Calculated properties

When a neutral Te vacancy defect (site 1 of 3) in a sheet of Sb$_{4}$Se$_{3}$Te$_{3}$ (20-atom simulation cell, with respect to the elemental phases) is calculated with LDA (remark: doubtful: it includes the strain energy of another functional's geometry), the defect formation energy is 1.47 eV. When Ni$_{3}$Rh$_{2}$ (R-3m) is calculated with LDA (VWN), the DOS near E$_{F}$ (about ±0.2 eV) is 1.803 states/eV per atom, the DOS spin polarization near E$_{F}$ is -27.95 % and the largest local magnetic moment (spin contribution) is 0.717 Bohr magnetons. We ran HSE06 on a neutral Al self-interstitial in AlIn$_{2}$ (Fddd) (In-rich environment, 36 atoms per supercell) (remark: doubtful: it includes the strain energy of another functional's geometry) and found that its defect formation energy is 0.18 eV. We ran r2SCAN on CaGeO$_{6}$Se (P312) and found that its formation energy is -1.73 eV atom⁻¹.